Simulation summary

HSE06 hybrid DFT run on As1 Te1 [C2] finished: computed monolayer energy gap = 1.77 eV
HSE06 hybrid DFT run on Zr2SeS3 [Pmn21] finished: computed monolayer energy gap = 1.60 eV
HSE06 hybrid DFT run on I6 Mg2 Sr1 [C2/m] finished: computed monolayer energy gap = 4.62 eV
r2SCAN+rVV10 run on palladium(II) selenite (PdSeO3) [C2/m] finished: computed monolayer energy gap = 0.48 eV
HSE06 hybrid DFT run on B2 Ba1 O6 Pb2 [P-3] finished: computed monolayer energy gap = 4.91 eV
r2SCAN+rVV10 run on Ni2 Te3 Zr1 [P2_1/m] finished: computed monolayer energy gap = 0.00 eV
HSE06 hybrid DFT run on PuH2Br [R-3m] finished: computed monolayer energy gap = 3.19 eV
HSE06 hybrid DFT run on strontium hydride iodide (SrHI) [P4/nmm] finished: computed monolayer energy gap = 4.97 eV
HSE06 hybrid DFT run on AuNbS3 [P21/m] finished: computed monolayer energy gap = 0.77 eV
HSE06 hybrid DFT run on CsPCl4 [C2/m] finished: computed monolayer energy gap = 4.69 eV
r2SCAN+rVV10 run on Nb2 Ni1 Se5 [Cmcm] finished: computed monolayer energy gap = 0.00 eV
r2SCAN+U+rVV10 run on Mn3PdO8 [R-3m] finished: computed monolayer energy gap = 2.18 eV, computed lowest spin-allowed direct gap of the isolated layer = 2.38 eV
r2SCAN+rVV10 run on SrAu2Bi4 [Cmmm] finished: computed monolayer energy gap = 0.00 eV
HSE06 hybrid DFT run on Bi2 S5 Sn2 [P-3m1] finished: computed monolayer energy gap = 0.77 eV
HSE06 hybrid DFT run on strontium bismuth tantalum oxide (SrBi2Ta2O9) [Cmc2_1] finished: computed monolayer energy gap = 3.85 eV
HSE06 hybrid DFT run on CuC3NH4I [P-1] finished: computed monolayer energy gap = 1.85 eV
HSE06 hybrid DFT run on Mg2NiBr6 [C2/m] finished: computed monolayer energy gap = 3.68 eV
r2SCAN+rVV10 run on Cl4 Li1 Pd1 [P-1] finished: computed monolayer energy gap = 0.90 eV, computed minimum direct band gap of the monolayer = 0.93 eV
HSE06 hybrid DFT run on I1 O1 U1 [C2/m] finished: computed monolayer energy gap = 2.08 eV
HSE06 hybrid DFT run on Cr1 In1 S3 [P2_1/m] finished: computed monolayer energy gap = 2.18 eV
HSE06 hybrid DFT run on niobium(IV) oxychloride (NbOCl2) [C2/m] finished: computed monolayer energy gap = 1.72 eV
r2SCAN+rVV10 run on Bi1 Gd1 I6 [C2] finished: computed monolayer energy gap = 2.70 eV, computed lowest spin-allowed direct gap of the isolated layer = 2.74 eV, computed monolayer bandgap with SOC = 2.20 eV
HSE06 hybrid DFT run on gallium oxide chloride (GaOCl) [Pmmn] finished: computed monolayer energy gap = 5.65 eV
HSE06 hybrid DFT run on Cl6 Li2 Mo1 [R-3] finished: computed monolayer energy gap = 1.46 eV